Computed values

[DFT-r2SCAN] SrNiRhSb2 (P4/nmm): hyperbolic bandwidth = 0.00 eV, average interband contribution to Im(ε) in the 800–2500 nm range = 28
[DFT-r2SCAN] orthorhombic Ba2Pd3In5 (Ibam, No. 72): mean atomic volume = 26.0 Å3/atom